We ran r2SCAN ΔSCF on a metal with a share of the trapped electrons at an O vacancy (charge 0) in a-InGaZnO (In:Ga:Zn = 1:2:1) (remark: not checked against measurements; a learned potential made the glass; some sites include a lasting rearrangement of the glass) and found that its site-averaged Ga 2p CLS (38 Ga sites, site BE minus mean Ga BE in the defect-free film) is -0.32 eV, its minimum Ga 2p core-level binding-energy shift over 38 Ga sites (relative to the Ga mean in the defect-free film) is -0.78 eV, its shift in Ga 2p core-electron binding energy (ΔCEBE) from the Ga average of the film without defects, maximum of 38 gallium sites is 0.11 eV, its 1σ of the Ga 2p CLS (N = 38 sites with Ga as that atom) is 0.23 eV, its Ga 2p BE shift vs. the defect-free film's Ga mean (average of the 35 sites with 3 O as bonded neighbors) is -0.32 eV and its Ga 2p BE shift vs. the defect-free film's Ga mean (average of the 3 sites with 4 O as bonded neighbors) is -0.34 eV.
When a Ga atom (neighbours O at 1.85, 1.85 and 1.85 Å; H at 1.62 Å; nearest metal In at 2.98 Å; 1.62 Å from the defect) at an O vacancy holding one H (charge +1; as H on metal; the missing O was bonded to 2 Ga and 1 Zn; nearest metals Ga at 1.7 Å, Zn at 2.1 Å, Ga at 2.4 Å, Zn at 3.5 Å and Zn at 3.6 Å) in amorphous In-Ga-Zn oxide (In:Ga:Zn = 1:1:2) is calculated with HSE06 ΔSCF on r2SCAN geometries (remark: not checked against measurements; a learned potential made the glass; without the cell's charged background, about 0.2 eV higher per unit of positive charge), the E<sub>B</sub>(Ga 2p) − ⟨E<sub>B</sub>(Ga 2p, defect-free film)⟩ is 0.51 eV.
When a Ga atom (bonded to 3 N at 2.05 to 2.08 Å and 1 Hf at 2.96 Å; 3.8 Å from the defect's centre; 0.6 Å into the GaN from the interface at the Ga face (0001) of GaN) at an O vacancy (charge 0; 2.5 Å into the amorphous HfO2 from the interface at the Ga face (0001) of GaN) in a stack of HfO<sub>2</sub>-on-GaN heterostructure with (0001) substrate orientation is calculated with PBEsol ΔSCF on HSE06 geometries (remark: atoms' shifts narrowly missed their lab check; one small model of the interface; atoms move off their sites), the shift in the gallium 2p core-electron binding energy from its mean inside the pristine GaN is -0.99 eV, the initial-state contribution to the Ga 2p core-level shift relative to the mean line position inside defect-free GaN is -0.70 eV and the Ga 2p final-state shift vs. the average peak position in the interior of the pristine GaN is -0.29 eV.
We ran LAK ΔSCF on r2SCAN geometries on a Ga atom (with a share of the trapped electrons; neighbours O at 1.90, 1.91 and 1.96 Å; nearest metal Zn at 2.43 Å; 1.75 Å from the defect) at an O vacancy with one H 3.9 Å away (charge -1; as H on metal; the missing O was bonded to 2 Ga and 1 Zn; the metals nearest to the vacant site are Zn at 1.2 Å, Ga at 1.8 Å, Ga at 2.2 Å, Zn at 3.1 Å and Zn at 3.6 Å) in a-InGaZnO (In:Ga:Zn = 1:3:2) (remark: not checked against measurements; a learned potential made the glass; metals trap two of the electrons, and in HSE06 such forms are almost never as stable as charge +1; includes a lasting rearrangement of the glass; without the cell's charged background, about 0.2 eV higher per unit of positive charge) and found that its E<sub>B</sub>(Ga 2p) − ⟨E<sub>B</sub>(Ga 2p, defect-free film)⟩ is -0.45 eV.
When a Ga atom (with a share of the trapped electrons; neighbours O at 1.88, 1.92 and 1.93 Å; nearest metal Ga at 2.78 Å; 1.42 Å from the defect) at an O vacancy (charge 0; the missing O was bonded to 3 Ga; nearest metals Ga at 1.4 Å, Ga at 1.7 Å, Ga at 2.5 Å, Ga at 3.3 Å and Ga at 3.4 Å) in amorphous-phase Ga<sub>2</sub>O<sub>3</sub> is calculated with LAK ΔSCF on r2SCAN geometries (remark: not checked against measurements; a learned potential made the glass), the E<sub>B</sub>(Ga 2p) − ⟨E<sub>B</sub>(Ga 2p, defect-free film)⟩ is -0.34 eV.
We ran HSE06 ΔSCF on r2SCAN geometries on a Ga atom (neighbours O at 1.91, 1.96, 1.98 and 2.05 Å; H at 1.58 Å; nearest metal Ga at 2.91 Å; 1.58 Å from the defect) at an O vacancy with one H 2.2 Å away (charge -1; as H on metal; the missing O was bonded to 3 Ga; the metals nearest to the vacant site are Ga at 1.5 Å, Ga at 1.6 Å, Ga at 2.2 Å, In at 3.2 Å and Ga at 3.4 Å) in amorphous In-Ga oxide (In:Ga = 1:5) (remark: not checked against measurements; a learned potential made the glass; metals trap two of the electrons, and in HSE06 such forms are almost never as stable as charge +1; without the cell's charged background, about 0.2 eV higher per unit of positive charge) and found that its E<sub>B</sub>(Ga 2p) − ⟨E<sub>B</sub>(Ga 2p, defect-free film)⟩ is -0.29 eV.
We ran PBEsol ΔSCF on HSE06 geometries on a Ga atom (bonded to 3 N at 1.95 to 2.00 Å; 1.9 Å from the defect's centre; 3.5 Å into the GaN from the interface at the Ga face (0001) of GaN) at an N vacancy (charge 0; spin moment 1 μB; 4.2 Å into the GaN from the interface at the Ga face (0001) of GaN) in a stack of epitaxial Al<sub>0.25</sub>Ga<sub>0.75</sub>N constrained to the in-plane lattice of its GaN(0001) substrate (remark: atoms' shifts narrowly missed their lab check; one small model of the interface; the alloy is an ordered stand-in; the mean of any spin-split line) and found that its Ga 2p core-level shift (CLS) referenced to the same atom in the defect-free cell is -0.23 eV.
When a Ga atom (neighbours O at 1.85, 1.87 and 1.88 Å; H at 1.55 Å; nearest metal Ga at 2.95 Å; 1.55 Å from the defect) at an O vacancy holding two H (charge 0; as two H on metals; the missing O was bonded to 1 In, 2 Ga and 1 Zn; nearest metals Ga at 2.0 Å, Ga at 2.2 Å, In at 2.3 Å, Zn at 2.8 Å and Ga at 3.4 Å) in a-InGaZnO (In:Ga:Zn = 2:3:1) is calculated with r2SCAN ΔSCF (remark: not checked against measurements; a learned potential made the glass), the E<sub>B</sub>(Ga 2p) − ⟨E<sub>B</sub>(Ga 2p, defect-free film)⟩ is -0.29 eV.
We ran r2SCAN ΔSCF on a Ga atom (with a share of the trapped electrons; neighbours O at 1.81, 1.88 and 1.89 Å; nearest metal Zn at 2.70 Å; 3.35 Å from the defect) at interstitial H (charge -1; as a hydroxyl; nearest metals Zn at 2.2 Å, Zn at 2.4 Å, Zn at 2.5 Å, In at 3.0 Å and In at 3.1 Å) in a-InGaZnO (In:Ga:Zn = 3:2:1) (remark: not checked against measurements; a learned potential made the glass; the structure isn't a minimum in HSE06; it may ionize in a larger cell; metals trap two of the electrons, and in HSE06 such forms are almost never as stable as charge +1; without the cell's charged background, about 0.2 eV higher per unit of positive charge) and found that its E<sub>B</sub>(Ga 2p) − ⟨E<sub>B</sub>(Ga 2p, defect-free film)⟩ is -0.46 eV.
We ran HSE06 ΔSCF on a Ga atom (bonded to 1 N at 1.78 Å and 2 O at 1.78 to 1.79 Å; bonded to the added N; 0.8 Å into the amorphous InGaZnO4 from the interface) at an O vacancy with 2 N in place of 2 O beside it (charge 0; 0.6 Å into the amorphous InGaZnO4 from the interface) in a stack of a-Al<sub>2</sub>O<sub>3</sub>-coated a-InGaZnO<sub>4</sub> (remark: atoms' shifts narrowly missed their lab check; one small model of the interface; includes a wider rearrangement of the stack) and found that its Ga 2p core-level shift (CLS) referenced to the same atom in the defect-free cell is 0.92 eV.
We ran r2SCAN ΔSCF on a Ga atom (with a share of the trapped electrons; neighbours O at 1.88, 1.89 and 1.90 Å; nearest metal In at 2.73 Å; 1.61 Å from the defect) at an O vacancy (charge 0; the missing O was bonded to 2 In and 1 Ga; nearest metals Ga at 1.6 Å, In at 1.8 Å, In at 2.5 Å, In at 3.3 Å and In at 3.5 Å) in amorphous In-Ga-Zn oxide (In:Ga:Zn = 4:1:1) (remark: not checked against measurements; a learned potential made the glass) and found that its E<sub>B</sub>(Ga 2p) − ⟨E<sub>B</sub>(Ga 2p, defect-free film)⟩ is -0.44 eV.
We ran r2SCAN ΔSCF on a Ga atom (neighbours O at 1.89, 1.94, 2.04 and 2.06 Å; H at 1.59 Å; nearest metal Ga at 3.06 Å; 1.59 Å from the defect) at an O vacancy holding one H (charge +1; as H on metal; the missing O was bonded to 1 In and 2 Ga; nearest metals Ga at 2.0 Å, In at 2.1 Å, Ga at 2.2 Å, Ga at 3.1 Å and In at 3.6 Å) in amorphous In-Ga-Zn oxide (In:Ga:Zn = 1:4:1) (remark: not checked against measurements; a learned potential made the glass; without the cell's charged background, about 0.2 eV higher per unit of positive charge) and found that its E<sub>B</sub>(Ga 2p) − ⟨E<sub>B</sub>(Ga 2p, defect-free film)⟩ is -0.48 eV.
When a Ga atom (neighbours O at 1.79, 1.89 and 1.90 Å; H at 1.53 Å; nearest metal Ga at 3.06 Å; 1.53 Å from the defect) at interstitial H (charge -1; as H on metal; nearest metals Ga at 1.5 Å, Ga at 1.9 Å, Ga at 2.8 Å, In at 3.0 Å and Ga at 3.1 Å) in amorphous indium gallium oxide with an atomic In:Ga ratio of 1:2 is calculated with LAK ΔSCF on r2SCAN geometries (remark: not checked against measurements; a learned potential made the glass; usually not the lowest form at this charge; without the cell's charged background, about 0.2 eV higher per unit of positive charge), the E<sub>B</sub>(Ga 2p) − ⟨E<sub>B</sub>(Ga 2p, defect-free film)⟩ is 0.04 eV.
When a Ga atom (with a share of the trapped electrons; neighbours O at 1.81, 1.96 and 1.99 Å; nearest metal Ga at 2.59 Å; 1.46 Å from the defect) at an O vacancy with one H 2.8 Å away (charge -1; as H on metal; the missing O was bonded to 2 Ga and 1 Zn; the metals nearest to the vacant site are Ga at 1.5 Å, Ga at 1.5 Å, Zn at 2.6 Å, Ga at 3.5 Å and Zn at 3.5 Å) in amorphous gallium zinc oxide with an atomic Ga:Zn ratio of 2:1 is calculated with r2SCAN ΔSCF (remark: not checked against measurements; a learned potential made the glass; metals trap two of the electrons; without the cell's charged background, about 0.2 eV higher per unit of positive charge), the E<sub>B</sub>(Ga 2p) − ⟨E<sub>B</sub>(Ga 2p, defect-free film)⟩ is -0.53 eV.
When a Ga atom (neighbours O at 1.81, 1.84, 1.86 and 1.88 Å; nearest metal Zn at 2.95 Å) in InGaZnO<sub>4</sub> (amorphous, quench rate = 3 K/ps) (defect-free, melt-quenched sample 6) is calculated with LAK ΔSCF on r2SCAN geometries (remark: not checked against measurements; a learned potential made the glass), the E<sub>B</sub>(Ga 2p) − ⟨E<sub>B</sub>(Ga 2p, defect-free film)⟩ is 0.07 eV.
When a Ga atom (with a share of the trapped electrons; neighbours O at 1.87, 1.93 and 1.97 Å; nearest metal Ga at 2.58 Å; 2.96 Å from the defect) at interstitial H (charge -1; as a hydroxyl; nearest metals Zn at 2.6 Å, Ga at 2.6 Å, Zn at 2.7 Å, Zn at 2.8 Å and Ga at 2.9 Å) in amorphous gallium zinc oxide with an atomic Ga:Zn ratio of 1:1 is calculated with LAK ΔSCF on r2SCAN geometries (remark: not checked against measurements; a learned potential made the glass; metals trap two of the electrons; without the cell's charged background, about 0.2 eV higher per unit of positive charge), the E<sub>B</sub>(Ga 2p) − ⟨E<sub>B</sub>(Ga 2p, defect-free film)⟩ is -0.31 eV.
We ran HSE06 ΔSCF on r2SCAN geometries on a Ga atom (neighbours O at 1.80, 1.86 and 1.94 Å; H at 1.55 Å; nearest metal Ga at 2.84 Å; 1.55 Å from the defect) at interstitial H (charge -1; as H on metal; nearest metals Ga at 1.5 Å, Zn at 2.1 Å, Ga at 2.5 Å, Ga at 2.8 Å and Ga at 2.9 Å) in amorphous gallium zinc oxide with an atomic Ga:Zn ratio of 5:1 (remark: not checked against measurements; a learned potential made the glass; usually not the lowest form at this charge; without the cell's charged background, about 0.2 eV higher per unit of positive charge) and found that its E<sub>B</sub>(Ga 2p) − ⟨E<sub>B</sub>(Ga 2p, defect-free film)⟩ is -0.36 eV.
We ran LAK ΔSCF on r2SCAN geometries on the nearest metal to an H on metal at an O vacancy holding one H (charge -1; with two electrons trapped on metals) in amorphous indium gallium oxide with an atomic In:Ga ratio of 2:1 (remark: not checked against measurements; a learned potential made the glass; without the cell's charged background, about 0.2 eV higher per unit of positive charge; most sites may ionize in a larger cell; some sites aren't minima in HSE06; some sites include a lasting rearrangement of the glass; most sites are probably less stable than at charge +1) and found that its site-averaged Ga 2p CLS (15 Ga sites, site BE minus mean Ga BE in the defect-free film) is -0.23 eV, its minimum Ga 2p core-level binding-energy shift over 15 Ga sites (relative to the Ga mean in the defect-free film) is -0.61 eV, its shift in Ga 2p core-electron binding energy (ΔCEBE) from the Ga average of the film without defects, maximum of 15 gallium sites is 0.50 eV, its ΔE<sub>B</sub>(Ga 2p) averaged over the 5 sites with a first coordination shell of 3 O and 1 H, measured from the mean Ga value in the film without defects is -0.35 eV and its ΔE<sub>B</sub>(Ga 2p) averaged over the 8 sites with a first coordination shell of 4 O and 1 H, measured from the mean Ga value in the film without defects is -0.12 eV.
We ran r2SCAN ΔSCF on osmium on the gallium site (OsGa) in gallium phosphide GaP (charge +1, atom: Ga with 4 P at 2.35 to 2.41 Å, 3.9 Å from the defect) (remark: such values missed their lab check, which had only other elements; one k-point can split like atoms by about 0.3 eV) and found that its binding-energy shift of the Ga 2p photoemission peak from its position in the defect-free material is 0.21 eV, its initial-state Ga 2p binding-energy shift with respect to the pristine crystal is 0.28 eV and its screening contribution to the Ga 2p binding-energy shift with respect to the pristine crystal is -0.07 eV.
When a Ga atom (bonded to 1 H at 1.88 Å and 4 N at 1.97 to 2.02 Å; bonded to the added H; 3.9 Å into the Al0.25Ga0.75N from the interface at the N face (000-1) of Al0.25Ga0.75N) at interstitial H (charge -1; 4.5 Å into the Al0.25Ga0.75N from the interface at the N face (000-1) of Al0.25Ga0.75N) in a stack of SiO2 on the polar faces of Al0.25Ga0.75N is calculated with r2SCAN ΔSCF on HSE06 geometries (remark: atoms' shifts narrowly missed their lab check; one small model of the interface), the Ga 2p core-level shift (CLS) referenced to the same atom in the defect-free cell is -0.67 eV.
We ran HSE06 ΔSCF on a Ga atom (bonded to 3 N at 1.87 to 1.89 Å; 2.3 Å from the defect's centre; 1.1 Å into the GaN from the interface at the Ga face (0001) of GaN) at an O vacancy (charge +2; 0.7 Å into the amorphous SiO2 from the interface at the Ga face (0001) of GaN) in a stack of SiO<sub>2</sub>/GaN stack with interfaces on the polar GaN faces (remark: atoms' shifts narrowly missed their lab check; one small model of the interface) and found that its shift in the gallium 2p core-electron binding energy from its mean inside the pristine GaN is 1.91 eV.
When a metal with a share of the trapped electrons at an O vacancy holding one H (charge -1; with two electrons trapped on metals) in a-InGaZnO (In:Ga:Zn = 1:3:6) is calculated with HSE06 ΔSCF on r2SCAN geometries (remark: not checked against measurements; a learned potential made the glass; without the cell's charged background, about 0.2 eV higher per unit of positive charge; some sites may ionize in a larger cell; some sites aren't minima in HSE06; some sites include a lasting rearrangement of the glass; most sites are probably less stable than at charge +1), the site-averaged Ga 2p CLS (23 Ga sites, site BE minus mean Ga BE in the defect-free film) is -0.61 eV, the minimum Ga 2p core-level binding-energy shift over 23 Ga sites (relative to the Ga mean in the defect-free film) is -1.11 eV and the shift in Ga 2p core-electron binding energy (ΔCEBE) from the Ga average of the film without defects, maximum of 23 gallium sites is -0.18 eV.
When gallium on the aluminum site adjacent to nitrogen on the oxygen site (GaAl–NO) in α-Al<sub>2</sub>O<sub>3</sub> (charge +3, atom: Ga with 5 O at 1.82 to 2.12 Å, part of the defect) is calculated with r2SCAN ΔSCF (remark: such values missed their lab check, which had only other elements), the Ga 2p core-level binding energy shift relative to substitutional Ga on the Al site in charge state 0 is 1.45 eV, the initial-state contribution to the Ga 2p core-level shift relative to substitutional Ga on the Al site in charge state 0 is 1.53 eV and the final-state contribution to the Ga 2p core-level shift relative to Ga on the Al site in charge state 0 is -0.08 eV.
We ran HSE06 ΔSCF on r2SCAN geometries on a Ga atom (with a share of the trapped electrons; neighbours O at 1.86, 1.92 and 2.08 Å; nearest metal Zn at 2.40 Å; 2.67 Å from the defect) at an O vacancy holding one H (charge -1; as H on metal; the missing O was bonded to 3 In and 1 Ga; nearest metals In at 2.2 Å, In at 2.6 Å, Ga at 2.7 Å, In at 2.8 Å and In at 3.3 Å) in a-InGaZnO (In:Ga:Zn = 5:1:6) (remark: not checked against measurements; a learned potential made the glass; it may ionize in a larger cell; metals trap two of the electrons, and in HSE06 such forms are almost never as stable as charge +1; without the cell's charged background, about 0.2 eV higher per unit of positive charge) and found that its E<sub>B</sub>(Ga 2p) − ⟨E<sub>B</sub>(Ga 2p, defect-free film)⟩ is -0.88 eV.